DFT results

According to r2SCAN, cubic K2RbIrH6 [Fm-3m, #225] has a formation enthalpy of -0.44 eV/atom. At the HSE06 level, monoclinic InGa2BAs3P [Cm, #8] shows a formation enthalpy of -0.19 eV/atom. At the LDA level, trigonal Cd5MgSe4Te2 [P3m1, #156] (remark: doubtful: it includes the strain energy of another functional's geometry) shows a formation enthalpy of -0.56 eV/atom. At the PET-MAD-S 1.6 (machine-learned potential) level, rhombohedral KNa4Cl5 [R-3m, #166] shows a formation enthalpy of -2.13 eV/atom. According to PBEsol, wurtzite HgS [P63mc] has a formation enthalpy of -0.20 eV/atom. Experiment gives HgS (P3121) a formation enthalpy of -58.2 kJ/mol (298 K, red form). According to r2SCAN+D4, Zn2AsN3 [Cmc21] has a formation enthalpy of -0.16 eV/atom. At the SCAN+rVV10 level, trigonal Ga3AlPAs3 [P3m1, #156] shows a formation enthalpy of -0.42 eV/atom. According to r2SCAN, C15 LaCo2 [Fd-3m, #227] has a formation enthalpy of 0.08 eV/atom. According to HSE06, chalcopyrite CuAlS2 has a formation enthalpy of -0.99 eV/atom. At the LDA level, rhombohedral RhAl3S6 [R-3, #148] (remark: doubtful: it includes the strain energy of another functional's geometry) shows a formation enthalpy of -1.03 eV/atom. At the PET-OMAD-S+D3(BJ) (machine-learned potential) level, hexagonal Al2TeSe [P-6m2, #187] shows a formation enthalpy of -0.38 eV/atom. According to PBEsol, In4AlP4Sb [Imm2] has a formation enthalpy of -0.21 eV/atom.